DFT results

| Compound | Space group | Functional | Density [g cm⁻³] | Energy relative to competing phases [meV atom⁻¹] | Atomization energy per atom [eV/atom] | Density of states at the Fermi level [per eV per atom] |
|---|---|---|---|---|---|---|
| Nb₂O₃ | C2/c, monoclinic | r2SCAN | 6.87 | 39 | 6.82 | 0.22 |